Simulation summary

Compound	System	Functional	Result
gaseous Pd(hfac)	name: (hexafluoroacetylacetonato)palladium	ωB97X-D3(BJ)	distance from the palladium centre to a ligand oxygen atom 2.085 Å; bond angle ∠(O–Pd–O) 94 °
gaseous Pd(thd)2	thd: 2,2,6,6-tetramethyl-3,5-heptanedionato	PBE0-D3(BJ)	Pd-O bond distance, center to ligand 1.972 Å; IAO partial charge of the central Pd atom 0.88 e; q(Pd) of the central atom from Bader analysis 1.00 e
gaseous Pd(tfac)2	tfac: trifluoroacetylacetonato	PBE0-D3(BJ)	Pd-O bond distance, center to ligand 1.976 Å; IAO partial charge of the central Pd atom 0.90 e; q(Pd) of the central atom from Bader analysis 1.02 e